Calculated properties

[Ni(C2H2O2S)(H2O)4](aq), octahedral, triplet, ligand bound by 1 carboxyl O and 1 thiol S; ligand, in any protonation state: thioglycolate by B3LYP-D4/C-PCM with no outer waters → highest harmonic wavenumber 3831 cm-1
[In(NH3)(OH)(H2O)4]2+ (solvent: water), oct., spin mult. 1 by B3LYP-D4/C-PCM with no outer waters → highest harmonic wavenumber 3804 cm-1
[Hf(SO4)(OH)2(H2O)3](aq), distorted octahedral, singlet, ligand bound by 1 sulfuryl O; ligand, in any protonation state: sulfate by B3LYP-D4/C-PCM with no outer waters → highest harmonic wavenumber 3857 cm-1
In(C2H3N3)(H2O)5³⁺ (aq), octahedral, singlet, ligand bound by 1 ring N, protonated at ring N; ligand, in any protonation state: 1,2,3-triazole by B3LYP-D4/C-PCM with no outer waters → highest harmonic wavenumber 3791 cm-1
[GeF3(OH)(H2O)2](aq), oct., spin mult. 1 by B3LYP-D4/C-PCM with no outer waters → highest harmonic wavenumber 3802 cm-1
[Mn(HO2)3(H2O)3]− in water, distorted octahedral, sextet, ligand bound by 2 O and 1 OH, protonated at O ×2 and coordinated O; ligand, in any protonation state: peroxide by B3LYP-D4/C-PCM with no outer waters → highest harmonic wavenumber 3811 cm-1
aqueous species Zn(C6H5O3)(H2O)4⁺, octahedral, singlet, ligand bound by 1 carbonyl O and 1 phenolic O; ligand, in any protonation state: maltolate by B3LYP-D4/C-PCM with no outer waters → highest harmonic wavenumber 3830 cm-1
[Zn(OH)2(H2O)3](aq), distorted trigonal bipyramidal, singlet by B3LYP-D4/C-PCM with no outer waters → highest harmonic wavenumber 3837 cm-1
[PtCl(OH)4(H2O)]− in water, oct., spin mult. 1 by B3LYP-D4/C-PCM with no outer waters → highest harmonic wavenumber 3781 cm-1
aqueous [Zr(NH3)(OH)4(H2O)], distorted octahedral, singlet by B3LYP-D4/C-PCM with no outer waters → highest harmonic wavenumber 3849 cm-1
V(NH3)(H2O)5³⁺ (aq), octahedral triplet, two unpaired electrons by B3LYP-D4/C-PCM with no outer waters → highest harmonic wavenumber 3798 cm-1
[SeO2(OH)]− in water, trigonal pyramid, spin singlet by B3LYP-D4/C-PCM with no outer waters → highest harmonic wavenumber 3729 cm-1